| Formula | Space group | Theory | Calculated bandgap [eV] |
|---|---|---|---|
| Gd3Mg2Si3O11N | F222 | HSE06 | 2.3 |
| InGe₃O₃N₃ | P3̄1m, no. 162 | HSE06 | 3.7 |